Formula & System & Theory & Remark & Result \\
\hline
wz-AlN:Ca,Hf with 16.7% Ca and 16.7% Hf as percentages of all cation sites & (0001) thin film under +3% biaxial strain, one quasirandom Al₃₂Ca₈Hf₈N₄₈ supercell, monodomain state & LDA & not checked against measurements & elastic tensor component C11 249 GPa; elastic tensor component C12 120 GPa; elastic tensor component C13 115 GPa; elastic tensor component C33 152 GPa; elastic tensor component C44 99 GPa \\
rutile TiO2 with 2 Bi for Ti and 1 O vacancy in 12 formula units & lowest arrangement found, stress-free, space group Pm, the ideal rutile cell's axes a ≤ b & PBEsol on r2SCAN+rVV10 geometries & not checked against measurements; the rutile cell is partly reconstructed; the rutile cell can't hold a distortion that may lower it; its symmetry isn't settled & mean Born dynamical charge of bismuth in the a direction 4.36 e; average Born effective charge of Bi along the b axis 4.36 e; average c-axis Born charge of bismuth 5.61 e; mean Born dynamical charge of titanium in the a direction 5.68 e; average Born effective charge of Ti along the b axis 5.68 e; average c-axis Born charge of titanium 6.11 e \\
indium-doped SiGe (F-43m) with a dopant concentration of 8.7×10²⁰ atoms/cm³ (3.7% of the germanium replaced) & atomically ordered alloy, neutral dopants on a regular lattice, r2SCAN cell of the dopant-free crystal, SOC off & LAK on r2SCAN geometries & not checked against measurements; the Fermi level is uncertain & valence band maximum relative to the Fermi level 0.315 eV; conduction band edge energy measured from the Fermi level 1.250 eV \\
*MoO(OH)Cl₂ → *MoO₂Cl₂ + *H over Mo(321) & - & optB88-vdW//rev-vdW-DF2 & the same calculation in rev-vdW-DF2 missed its lab check & activation energy from the adsorbed reactant 0.82 eV \\
low quartz (SiO₂) & complex of C at the Si position and an O self-interstitial, charge +1, spin 1/2, about C1 symmetry, nucleus: Si with 4 O at 1.61 to 1.62 Å, 3.75 Å from the atom with the most spin & r2SCAN on HSE06 geometries & the isotropic part lacks core polarization & isotropic ²⁹Si hyperfine parameter A_iso -0.60 MHz; silicon-29 dipolar hyperfine coupling constant (A∥ − A_iso)/2 -0.29 MHz \\
β-phase Si₃N₄ (0001) surface functionalized with NH₂ at 6.0 groups/nm² and NH at 6.0 groups/nm² & etch step (*N)2(*NH)SiBr + HF(g) → (*N)2SiBrF···*NH2 (HF adding across the Si-N back bond (to *NH)), A_cell = 1.50 nm² & rev-vdW-DF2//r2SCAN+rVV10 & r2SCAN+rVV10 missed its lab check on barriers; a higher saddle may lie on the way; other bonds change too; the product isn't quite the equation's & backward activation energy Ea,b 1.51 eV \\
CaTiO₃ (perovskite) & P1 film in (001) orientation, strained +1% along both in-plane directions, a ≤ b in the pseudocubic basis & PBEsol on r2SCAN+rVV10 geometries & this method missed its lab check & ion-clamped dielectric constant in the a direction 6.11; optical dielectric constant along the b axis 6.14; high-frequency dielectric constant along c 6.25 \\
gaseous Ag(CNMe) & name: (methyl isocyanide)silver & ωB97X-D3(BJ) & - & E_ZPE 1.257 eV; lowest harmonic frequency 27 cm⁻¹; highest harmonic frequency ω_max 3178 cm⁻¹ \\